Simulation summary

Within rSCAN, Ga4SbN3 in P-43m, cubic (remark: doubtful: it includes the strain energy of another functional's geometry) is found to have an E_mix (ref. GaSb and GaN, both F-43m) of 562.7 meV per atom. Within rSCAN, Ga4Sb3N in P-43m, cubic (remark: doubtful: it includes the strain energy of another functional's geometry) is found to have an E_mix (ref. GaSb and GaN, both F-43m) of 337.2 meV per atom.